Calculations on Nb₃SeBr₆Cl (P3m1, No. 156) with r²SCAN+rVV10 yield a volume of 25.4 Å³ per atom. Calculations on scandium nickel gallium silicide (Sc₂Ni₄GaSi₃) (P4̄m2, No. 115) with r2SCAN yield a states at the Fermi level of 0.56 per eV per atom. With r2SCAN, we obtain for K₃TlP₂O₇ (C222₁, No. 20) a formation energy of -2.28 eV per atom. With r²SCAN+rVV10, we obtain for lanthanum rhodium antimonide (LaRhSb) (P6₃/mmc, No. 194) a reflectance (450 nm) of 44 %, a reflectance (550 nm) of 35 %, a reflectance (633 nm) of 47 % and a reflectance (650 nm) of 47 %. With r²SCAN+U, we obtain for aluminum chromium molybdenum oxide (AlCrMoO₆) (P4₂nm, No. 102) a bulk over shear modulus of 1.89, a longitudinal sound speed of 8.81 km/s, a transverse sound speed of 4.91 km/s, a mean sound speed of 5.47 km/s, a Debye temperature of 757 K and a minimum lattice thermal conductivity of 2.2 W/(m K). With r²SCAN+U+rVV10, we obtain for rubidium lithium nickel chloride (Rb₂LiNiCl₆) (P3̄m1, No. 164) a states at the Fermi level of 0.24 per eV per atom. With r²SCAN+rVV10, we obtain for hafnium tantalum telluride (Hf₂TaTe₆) (C2/m, No. 12) a mean Bader charge (Hf) of 1.76 e, a mean Bader charge (Ta) of 1.40 e and a mean Bader charge (Te) of -0.82 e. With r2SCAN, we obtain for the Ca-Au-In-Ga compound CaAuInGa (C2/m, No. 12) a field gradient Vzz (Ca) of 1.82 ×10²¹ V/m², a field gradient's asymmetry (Ca) of 0.67, a quadrupole coupling size (Ca) of 1.80 MHz, a highest NQR line (Ca) of 0.366 MHz, a field gradient Vzz (In) of -6.11 ×10²¹ V/m² and a field gradient's asymmetry (In) of 0.29. With r²SCAN+rVV10, we obtain for C₃₀H₃₀CoN₄O₁₀ (P1̄, No. 2) a nearest neighbours (N–H) of 1.03 Å, a nearest neighbours (H–C) of 1.08 Å, a nearest neighbours (N–O) of 1.24 Å, a nearest neighbours (C–O) of 1.30 Å, a nearest neighbours (C–C) of 1.37 Å and a nearest neighbours (Co–O) of 2.01 Å. Calculations on ZnInAlF6 (Imma) with r2SCAN yield a density of 4.21 g/cm³. With r2SCAN, we obtain for titanium copper silicide (Ti₃Cu₄Si₆) (I4/mmm, No. 139) a shear modulus of 88.8 GPa, a Young's modulus of 221 GPa, a Poisson ratio of 0.24, a density of 5.38 g/cm³, a hydrostatic bulk modulus of 144 GPa and a universal anisotropy index of 0.21. Calculations on beryllium phosphide (BeP) (C2/m, No. 12) with r2SCAN yield an electron mass (along b) of 0.37 m_e, an electron mass (at 17° from a) of 0.38 m_e and an electron mass (at 17° from the normal to the ab plane) of 0.44 m_e. Calculations on RbCaBrCl₂ (P4/mmm, No. 123) with r²SCAN+rVV10 shifted to the HSE06 gap yield a refractive index at 589 nm (across c) of 1.67 and a refractive index at 589 nm (along c) of 1.68. With r2SCAN, we obtain for the Ba-Ag-Zn-In compound Ba₂Ag₃ZnIn₄ (P4̄m2, No. 115) a density of 6.99 g/cm³. Calculations on the Ba-Pd-Au-Sn compound Ba₂Pd₃AuSn₄ (P4̄m2, No. 115) with r2SCAN yield a density of 8.45 g/cm³. With r2SCAN, we obtain for ytterbium nickel silicide (YbNi₂Si₂) (I4/mmm, No. 139) an electrons per atom (filled shells, Yb 5d) of 2.2, a band centre from the Fermi level (filled shells, Yb 5d) of -4.09 eV, an electrons per atom (filled shells, Yb 4f) of 13.6, a band centre from the Fermi level (filled shells, Yb 4f) of -0.67 eV, an electrons per atom (filled shells, Ni 3d) of 8.9 and a band centre from the Fermi level (filled shells, Ni 3d) of -2.41 eV. Calculations on Mo4Mn2Al3C3 (C2/c) with r2SCAN yield a magnetisation of 0.40 T and a spin polarisation at Fermi level of -5 %. With r2SCAN, we obtain for the Y-Ru-Sn compound Y₂RuSn (P4/mmm, No. 123) an absorption of a small sphere in water (400 to 700 nm) of 14 μm²/μm³ and an absorption of a small sphere in water (700 to 1350 nm) of 5.1 μm²/μm³. With r2SCAN, we obtain for Cs2KIn3F12 (R-3m) a mean electron effective mass of 0.61 electron masses. Calculations on C₁₂H₁₂N₁₀NiO₄S₂ (P1̄, No. 2) with r²SCAN+rVV10 yield a shear modulus of 6.6 GPa, a Young's modulus of 17.7 GPa, a Poisson ratio of 0.33, a density of 1.80 g/cm³, a hydrostatic bulk modulus of 15.5 GPa and a universal anisotropy index of 6.5. Calculations on HoHP₄O₁₂ (P2₁/c, No. 14) with r2SCAN yield a distance to the next valence band of 0.00 eV. With r2SCAN, we obtain for CrPHS (R3m, No. 160) a r2SCAN gap without the coupling of 0.79 eV. Calculations on barium copper sulfide (Ba₅Cu₂S₆) (Pbam, No. 55) with r²SCAN+rVV10 yield a mean Bader basin volume (Ba) of 27.1 Å³, a mean Bader basin volume (Cu) of 16.9 Å³ and a mean Bader basin volume (S) of 33.1 Å³. With HSE06, we obtain for Y2MnScS6 (P21/c) a calculated band gap of 1.03 eV.